Simulation summary

When Ba on Hf's site next to N on O's site in monoclinic HfO2 [P21/c] (charge -1, at a 3-fold site of O, C1 symmetry, atom: the defect's N, with 1 O, 3 Hf and 1 Ba as neighbours) is calculated with r²SCAN, the Einstein frequency along the stiffest axis (all other atoms fixed) is 807 cm^-1, the single-atom vibrational frequency along the axis of intermediate stiffness with all other atoms frozen is 599 cm^-1 and the ν̃_E (softest axis, all other atoms fixed) is 340 cm^-1.
When an O_i-Au_Si pair in Si (charge -1, Cs symmetry, atom: the defect's O, with 2 Si as neighbours) is calculated with r²SCAN, the Einstein frequency along the stiffest axis (all other atoms fixed) is 989 cm^-1, the single-atom vibrational frequency along the axis of intermediate stiffness with all other atoms frozen is 199 cm^-1 and the ν̃_E (softest axis, all other atoms fixed) is 149 cm^-1.